We ran r2SCAN+rVV10 on rock-salt GaN with 18.8% of the cations replaced by Ca and 6.25% of the N atoms removed for charge neutrality (unstressed, disorder represented by a single Ga39Ca9N45 quasirandom cell) and found that its mean net Bader charge of Ga is 1.62 e, its mean net Bader charge of Ca is 1.46 e and its mean net Bader charge of N is -1.70 e.
When Be-Ge co-doped wurtzite GaN with 12.5% Be and 12.5% Ge on the cation sites (unstressed, disorder represented by a single Ga36Be6Ge6N48 quasirandom cell) is calculated with r2SCAN+rVV10, the mean net Bader charge of Ga is 1.66 e, the mean net Bader charge of Ge is 2.07 e, the mean net Bader charge of Be is 1.73 e and the mean net Bader charge of N is -1.72 e.